Calculated properties

CdInAlO4 [R3m]; DFT (PBEsol); average electron effective mass: 0.22 m0
WMo2S6, sheet, +1.2% biaxial strain in its plane; RPBE+SOC; average electron effective mass: 0.38 m0
Ge₃N₈Zr₃ [#5], -1% equibiaxial strain in (100); DFT-LDA; average electron effective mass: 0.68 m0
HfTiO4 [I41md], +0.75% biaxial strain in the (001) plane; DFT (PBEsol); average electron effective mass: 1.24 m0
PbS₂Zn [#187]; rev-vdW-DF2 (remark: doubtful); average electron effective mass: 0.22 m0
N₁₁Si₆Y₃ [#100], -1% axial strain in the [001] direction; mBJ; average electron effective mass: 2.15 m0
GeO₂Pb [#129]; r2SCAN+rVV10; average electron effective mass: 0.37 m0
half-Heusler FeSbTa; DFT-LDA; average electron effective mass: 0.32 m0
C₆Si₅Sn [#156], +0.8% axial strain in the [0001] direction; DFT (PBE); average electron effective mass: 0.42 m0
NbO₈Rb₃ [#121], at the lattice parameters of K₃NbO₈; DFT (PBEsol); average electron effective mass: 1.84 m0
Cl₂Mn [#12], -2% equibiaxial strain in (001); rev-vdW-DF2 (remark: doubtful); average electron effective mass: 2.03 m0
LiNaNbO₆Ta [#146], +0.75% equibiaxial strain in (0001); DFT (PBEsol); average electron effective mass: 0.99 m0